HSE06 predicts that the SnSrRb2Te4(001) surface in I-42m (19.9 Å thick) has an ionization energy of 5.67 eV.
LDA gives an Al atom occupying a Zn lattice site (AlZn) in Zn2SrP2 in P-3m1 (1 out of 12) (remark: doubtful: it includes the strain energy of another functional's geometry) a substitution energy of 0.06 eV.
PBEsol gives Ni3Bi2Se2 in C2/m an electronic density of states near the Fermi level (within about 0.4 eV) of 0.396 states/eV per atom.
r2SCAN gives a Cd atom occupying an In lattice site (CdIn) in In2RhMg6 in P31m (1 out of 12) (remark: doubtful) an electronic density of states near the Fermi level (within about 0.4 eV) of 0.352 states/eV per atom.
PET-OMAD-S (machine-learned potential) predicts that AuNbSe2 in P6_3/mmc has a lowest optical phonon frequency at Γ (imaginary shown as negative) of 23.37 cm-1.
rev-vdW-DF2 gives the ordered W0.5Mo0.5Pt2(110) surface in P4/mmm (7.8 Å thick) a work function Φ of 5.25 eV.
PBEsol gives the (110) surface of Hf2FeIn in P4/mmm (4.3 Å film) an electronic density of states near the Fermi level (within about 0.2 eV) of 0.936 states/eV per atom.
HSE06 predicts that neutral antisite Ti on the W sublattice (TiW) (next to 12 Ti and 2 W) in WTi in Pmmn (32-atom host supercell, Ti-rich regime) (remark: doubtful: it includes the strain energy of another functional's geometry) has a defect formation enthalpy ΔHf of 0.47 eV.